Q: What does r2SCAN+rVV10 give for a (10-13) slab of ScAgSe2 [P-3m1, no. 164] (remark: perhaps lowered by a distortion)?
A: The γ_surf is 0.67 J/m².

Q: What does DD-RSH-CAM with spin-orbit coupling give for zinc-blende CdTe [F-43m]?
A: The computed bandgap is 1.67 eV.
When CdTe (F-43m) is measured, the band gap is 1.5 eV (zinc blende).

Task: estimate the r2SCAN+U result for a neutral Mn vacancy in Mn2Ba3O8 [R-3m, no. 166].
Answer: net moment change per monovacancy (ΔM_vac) 1 μB

Task: estimate the HSE06 result for Mn5Si3O12 [C2/c, no. 15].
Answer: computed minimum direct energy gap 2.76 eV

Task: estimate the r2SCAN result for a (212) slab of Sn3Co2Fe [Pmma, no. 51].
Answer: γ_surf 1.10 J/m²

Q: What does r2SCAN give for a (110) slab of Ni3Th3Ge4 [I-43d, no. 220] (spin polarisation off)?
A: The E_vac − EF is 3.74 eV.

Q: What does r2SCAN give for a (013) slab of Zn6Ag6Nd [Immm, no. 71]?
A: The E_vac − EF is 4.14 eV.

Q: What does r2SCAN give for Sr2Si5N8 [Pmn2_1, no. 31]?
A: The crystal density is 3.91 g/cm3, the decomposition energy ΔEd (compound minus competing phases) is -48 meV atom⁻¹ and the E_coh per atom is 5.73 eV atom⁻¹.

Task: estimate the r2SCAN result for SnNi3La3 [P6_3/m, no. 176].
Answer: average energy of a set of vacancies 1.66 eV

Q: What does r2SCAN give for PtNd2Ge3 [Pmm2, no. 25]?
A: The bulk modulus B0 is 94 GPa.

Task: estimate the the RPA on formation and cohesion (on r2SCAN's orbitals) result for Cd2TiO4 [Fd-3m] (remark: from hcp Ti).
Answer: E_f (RPA) -2.06 eV atom⁻¹

Q: What does r2SCAN give for the (001) surface of Sr5Ga6O14 [P21/c]?
A: The γ_surf is 1.07 J/m².

Task: estimate the r2SCAN+rVV10 result for Bi2P4O13 [C2/c, no. 15].
Answer: magnetic moment per atom 0.00 μ_B/atom

Q: What does r2SCAN give for NiFe8 [I4/mmm, no. 139]?
A: The Wulff shape elongation is 1, the Wulff shape flatness is 1.019, the average surface energy of the equilibrium crystal shape is 2.55 J/m², the formation energy ΔEf for a 5 nm crystallite is 0.185 eV atom⁻¹ and the Wulff crystal sphericity is 0.97.

Task: estimate the r2SCAN result for Lu2Ba3O6 [I4/mmm, no. 139].
Answer: bulk modulus B0 97 GPa

Q: What does r2SCAN+rVV10 give for Tb(SeO3)Br [Pnma]?
A: The average volume per atom is 19.1 Å³/atom.